First-principles data

Q: What does r²SCAN give for Ba<sub>2</sub>In<sub>2</sub>O<sub>5</sub> [No. 12]?
A: The electron Fröhlich parameter α<sub>e</sub> is 1.74, the electron polaron stabilization energy is 89 meV, the electron polaron effective mass is 0.46 m_e and the mean LO phonon frequency ω<sub>LO</sub> is 50 meV.

Task: estimate the r²SCAN result for cubic RbCaF<sub>3</sub>.
Answer: electron Fröhlich parameter α<sub>e</sub> 6.25, Fröhlich electron-phonon coupling parameter for holes 20.2 and mean LO phonon frequency ω<sub>LO</sub> 32 meV

Q: What does r²SCAN give for GaSb<sub>3</sub>(PO<sub>4</sub>)<sub>6</sub> [No. 146]?
A: The electron Fröhlich parameter α<sub>e</sub> is 2.46, the electron polaron stabilization energy is 190 meV, the electron polaron effective mass is 1.2 m_e, the Fröhlich electron-phonon coupling parameter for holes is 8.38 and the mean LO phonon frequency ω<sub>LO</sub> is 75 meV.

Task: estimate the r²SCAN result for CdBeSe2 [Pna21].
Answer: electron Fröhlich parameter α<sub>e</sub> 0.539, electron polaron stabilization energy 18 meV, electron polaron effective mass 0.21 m_e, Fröhlich electron-phonon coupling parameter for holes 1.06, polaron binding energy for holes 35 meV and mean LO phonon frequency ω<sub>LO</sub> 32 meV